Calculations on the reaction NiCp(NO)(g) + 4 SiHCl3(g) + 4 H2(g) → NiSi(s) + CpH(g) + 3 SiCl2(g) + 6 HCl(g) + NH3(g) + H2O(g) with r²SCAN+rVV10//rev-vdW-DF2 (remark: this method missed its lab check, putting depositions too far uphill) yield a ΔE_rxn (electronic) of 5.63 eV, a ΔrG at 200 °C, pi = 1 bar for every gas of 3.37 eV, a ΔrG at 300 °C, pi = 1 bar for every gas of 2.84 eV and a ΔrG at 400 °C, pi = 1 bar for every gas of 2.32 eV.
Calculations on the reaction Mo(PhEt)2* + O* → Mo(PhEt)* + cyclo[C(CH2CH3)(O)CHCHCHCHCH]* on Mo(321) (PhEt: ethylbenzene) with harmonic transition-state theory on RPBE//rev-vdW-DF2 (remark: close to its periodic image, so may depend on the cell's size; the saddle is only one stage's, and another may be higher; DFT didn't follow the whole path) yield a log10 k_fwd (s⁻¹ per site, unit coverages) at 200 °C of -14.3, a log10 k_fwd (s⁻¹ per site, unit coverages) at 300 °C of -9.7, a log10 k_fwd (s⁻¹ per site, unit coverages) at 400 °C of -6.5 and a log10 of the backward rate constant in site⁻¹ s⁻¹ at 300 °C and unit coverages of 3.5.
Calculations on Al-terminated C2/m CuAl(001) under a thin melt-quenched TiN layer (layer of 44 atoms per nm², mean of 2 samples, cut with its top layer 0.22 Å above the next (Al) layer, termination variant 1, 146 Å² surface cell, cell with β = 125°) with LAK + Boltzmann transport (remark: the same calculation in r2SCAN missed its lab check on pure metals; a learned potential made the layer; the bare face reconstructs in this cell; so thin a layer can crystallize, which makes the result depend on the cell) yield a 1 - p (0 for a specular surface) of 0.808, a Δρ·d per surface, thick-film limit, averaged over current directions of 18.99 μΩ cm nm, a (ρ_film − ρ0)·t/2 for a thick film with two identical surfaces, j ∥ [010] of 15.03 μΩ cm nm and a (ρ_film − ρ0)·t/2 for a thick film with two identical surfaces, j ∥ [100] of 22.95 μΩ cm nm.
With r²SCAN molecular dynamics, we obtain for one impact of a neutral 4 eV Xe atom on Pt(111) without adsorbates (45° off normal, 0 K slab, initial line of flight 0.92 and 1.05 Å from two Pt atoms of the top layer, depth z positive into the slab from the outermost host atom) (remark: one trajectory, not a mean) a projectile depth d(t = 1.3 fs) of -4.42 Å, a projectile depth d(t = 27.2 fs) of -3.97 Å, a projectile depth d(t = 53.7 fs) of -3.51 Å, a projectile depth d(t = 80.2 fs) of -3.04 Å, a projectile depth d(t = 107.2 fs) of -2.58 Å and a projectile depth d(t = 136.1 fs) of -2.18 Å.
Calculations on the reaction MoO2Cl2 → MoO2Cl* + Cl* on clean (110) facet of W (10 Pa gas pressure, 1.13 nm² cell) with transition-state theory on r²SCAN+rVV10 (remark: this method missed its lab check on sticking probabilities; an upper limit; no saddle was found) yield a log10 of the probability of reaction per gas-surface collision at 250 °C of 0.0.
Calculations on CH4 adsorbed on bare hexagonal La2O3(0001) (coverage 0.83 per nm², intact) with RPBE-D3//r²SCAN+rVV10 yield an Ead (negative values indicate attraction to the surface) of -0.18 eV.
With PBE0-D3(BJ)//ωB97X-D3(BJ), we obtain for the gas-phase ligand exchange MoF6 + Si2H6 → MoHF5 + SiH3SiH2F (remark: not checked against measurements) a Δ‡H at 298 K (singlet PES, referenced to separated reactants) of 87.1 kJ mol⁻¹.
Calculations on β-Ga2O3 (C2/m) (threefold (two tetrahedral Ga neighbors) O site) with DFT (PBEsol) yield a minimum principal value of the onsite force-constant tensor Φii of the oxygen atom of 4.6 eV/Å², an on-site IFC of O (intermediate axis) of 20.7 eV/Å² and a maximum principal value of the onsite force-constant tensor Φii of the oxygen atom of 24.1 eV/Å².
With PBEsol on r²SCAN+rVV10 geometries, we obtain for a free-standing (101)-cut membrane of rutile-structured TiO2 (P42/mnm) comprising 6 cationic layers (lateral cell dimensions optimized, as-cut areas used, no adsorbates) (remark: not checked against measurements; these methods wrongly put other TiO2 phases below rutile) an energy with the rutile-structured bulk (P42/mnm) taken as zero of 293.2 meV per cation.
Calculations on CH3NC_ad → CH2NC_ad + H_ad on δ-Ni2Si (100) (Ni-terminated, axes b < a < c) with RPBE//rev-vdW-DF2 yield a forward barrier Ea,fwd, referenced to the adsorbed reactant of 1.10 eV.
With RPBE on rescaled r²SCAN geometries, we obtain for a freestanding [110]-oriented nanowire, 1.26 nm in diameter, of molybdenum disilicide (MoSi2) (I4/mmm) (periodic Mo14Si28 cell of 42 atoms, current parallel to the wire, at 300 K) (remark: not checked against measurements; functionals differ widely on its moments; its moments gain little, and may vanish with more k-points) a ballistic Landauer conductance of 3.07 G₀, an area-normalized ballistic conductance of 0.189 ×10¹⁵ S/m², a ballistic conductance per unit area relative to bulk of 1.63, a σ/σ_bulk (same constant τ) of 0.417 and a majority-spin fraction of the ballistic conductance of 61 %.
Calculations on an N atom (bonded to 2 H and N, and to Ga of the surface; donating 2 H bonds to O) of intact adsorbed N2H4 on amorphous InGaZnO4 with 6.9 OH groups/nm² (adsorbate coverage of 0.86 per nm²) with r²SCAN ΔSCF on r²SCAN+rVV10 geometries (remark: not checked against measurements; one small patch, and a learned potential made the glass; the surface is metastable, as it has a lower form) yield a ΔEB(N 1s) relative to N coordinated by 2 H and one N in N2H4 gas of -0.83 eV, an initial-state N 1s CLS vs. N with 2 H and one N as nearest neighbors in N2H4 vapor of 1.33 eV and a core-hole screening contribution to the N 1s binding energy shift with respect to N bound to 2 H and another N in gaseous N2H4 of -2.16 eV.
Calculations on Gd-substituted wurtzite GaN (16.7% cation-site substitution) ((0001)-oriented film at -3% biaxial strain, single Ga40Gd8N48 special quasirandom structure, monodomain) with DFT-LDA (remark: not checked against measurements) yield a C11 of 313 GPa, a C12 of 165 GPa, a C13 of 130 GPa, a C33 of 344 GPa and a C44 of 60 GPa.
Calculations on the reaction BuSH → SBu* + H* (by S-H scission, opening one of the surface's Si-O bonds; BuSH = butanethiol) on amorphous SiO2 with 4.1 OH/nm² (1.45 nm² of surface per supercell) with r²SCAN+rVV10 (remark: one patch of a glass that a learned potential made; the slab has a lower form) yield a transition-state Bader charge of the reacting Si atom of 3.26 e, a transition-state Bader charge of the reacting O atom of -1.55 e, a transition-state Bader charge of the reacting S atom of -0.55 e and a transition-state Bader charge of the reacting H atom of 0.41 e.
Calculations on AlN:La (8.33 cat%), layered hexagonal structure with the layers fixed flat (in-plane lattice fixed to that of wurtzite (0001) at -1% biaxial strain, one Al44La4N48 special quasirandom structure) with HSE06 on r²SCAN+rVV10 geometries (remark: this method missed its lab check) yield a calculated E_gap (counting any defect levels) of 3.82 eV.
Calculations on the gas-phase reaction NbOF3 → NbOF2 + F with a collision-limit estimate on ωB97M(2)//PBE0-D3(BJ) (remark: not checked against measurements) yield an upper bound on log10(k∞/s⁻¹) at 200 °C of -48.3, an upper bound on log10(k∞/s⁻¹) at 300 °C of -36.8 and an upper bound on log10(k∞/s⁻¹) at 400 °C of -28.7.